Calculated properties

1. K2MoBrCl6 in P1: r2SCAN+U+rVV10 mean electron mass 7.60 electron masses
2. CrY2N4 in No. 11: DFT (r2SCAN) mean electron mass 1.60 electron masses
3. Sb2XeF12 in No. 4: r2SCAN+rVV10 mean electron mass 5.80 electron masses
4. Cu2Bi2O2SeS in No. 99: DFT (r2SCAN) mean electron mass 0.36 electron masses
5. Cs2Rb2CdP2 in R-3m: r2SCAN+rVV10 mean electron mass 0.30 electron masses
6. TiCs3F6 in No. 71: r2SCAN+U mean electron mass 8.80 electron masses
7. KZnMoF6 in Imma: r2SCAN+U mean electron mass 0.61 electron masses
8. OsHg2Na2O6 in No. 12: DFT (r2SCAN) mean electron mass 2.90 electron masses
9. MoPaLi2O6 in No. 2: DFT (r2SCAN) mean electron mass 4.80 electron masses
10. Fe2RaOS2 in No. 59: DFT (r2SCAN) mean electron mass 6.00 electron masses
11. Ba6As2SeS in No. 14: r2SCAN+rVV10 mean electron mass 4.60 electron masses
12. VPtS4 in No. 1: r2SCAN+rVV10 mean electron mass 1.30 electron masses
13. ZnS2O6F2 in P-3: r2SCAN+rVV10 mean electron mass 0.64 electron masses
14. WAmRaKO6 in No. 216: DFT (r2SCAN) mean electron mass 3.30 electron masses
15. V2ZrRaO8 in No. 164: DFT (r2SCAN) mean electron mass 1.40 electron masses
16. CsKMgBr4 in P21/m: r2SCAN+rVV10 mean electron mass 0.37 electron masses
17. MnCa2O3 in No. 164: r2SCAN+U mean electron mass 0.85 electron masses
18. PtCuLa2O6 in No. 11: DFT (r2SCAN) mean electron mass 1.90 electron masses
19. RuFeO4 in No. 109: r2SCAN+U mean electron mass 2.40 electron masses
20. Rb2CdBr4 in P21/m: r2SCAN+rVV10 mean electron mass 0.44 electron masses
21. GdCuS2 in P21/c: DFT (r2SCAN) mean electron mass 0.74 electron masses
22. CuCs2I2Cl4 in No. 139: r2SCAN+rVV10 mean electron mass 1.00 electron masses
23. ThRbTe2Cl in No. 11: r2SCAN+rVV10 mean electron mass 0.89 electron masses
24. β-SiBr4: r2SCAN+rVV10 mean electron mass 0.98 electron masses
25. 2H-TaSe2 in P63/mmc: hybrid DFT (HSE06) mean electron mass 0.96 electron masses
26. Hg2Rb3Cl2F5 in No. 139: DFT (r2SCAN) mean electron mass 0.51 electron masses
27. Ca2Bi10O17 in Cm: r2SCAN+rVV10 mean electron mass 0.80 electron masses
28. SrNa3B5O10 in No. 2: DFT (r2SCAN) mean electron mass 0.57 electron masses
29. Fe2NdBaO5 in No. 123: r2SCAN+U mean electron mass 7.70 electron masses
30. SnCa3Si2O9 in No. 14: DFT (r2SCAN) mean electron mass 0.56 electron masses
31. Na2ZrS3 in C2/m: DFT (r2SCAN) mean electron mass 0.83 electron masses
32. CdHfP2O8 in No. 12: DFT (r2SCAN) mean electron mass 0.65 electron masses